Calculated properties

K2PdTe2 (Cmc21) by r²SCAN+SOC -> average volume per atom 33.8 A^3/atom
HfCuAl5 (P4/mmm), neutral Cu-on-Hf antisite, 28-atom cell, from the pure elements by PET-OMAD-S (machine-learned potential) -> E_f 1.34 eV
ZrPdSi (Pnma), Sc substituting for Zr, 1 in 8 by PBEsol -> ΔE_sub 0.16 eV
Al2GaCo3 (P4/mmm, tetragonal), mercury on the gallium site, substituted fraction x = 1/4 by r²SCAN+rVV10 -> density of states within about 0.4 eV of the Fermi energy 0.459 states/eV per atom